Crystal	Symmetry	Case	Method	Remark	Result
MnPS3	-	sheet	DFT-PBEsol	not the ground state	nearest-neighbor distance averaged over all atoms 2.143 Å; geometric thickness (center to center of the outermost atoms) 3.170 Å; a-axis lattice constant 5.921 Å; mean first-shell distance ⟨R⟩ for the S site 2.047 Å
GeTe	-	isolated sheet	DFT-PBEsol	-	nearest-neighbor distance averaged over all atoms 2.698 Å; geometric thickness (center to center of the outermost atoms) 3.036 Å; a-axis lattice constant 4.166 Å; cell parameter along the b axis 4.224 Å; average distance from the Te site to its 3 nearest neighbors 2.809 Å
CrHfN	Cmmm	[100]–[001] shear strain: +1.12%	DFT-PBE	-	nearest-neighbor distance averaged over all atoms 2.045 Å; minimum first-shell distance around Hf 2.220 Å; distance from Hf to its farthest first-shell neighbor 2.224 Å
TaYO₄	C2/m	keeping the ScTaO₄ lattice	DFT-PBEsol	-	nearest-neighbor distance averaged over all atoms 1.925 Å; average distance from the Y site to its 6 nearest neighbors 2.173 Å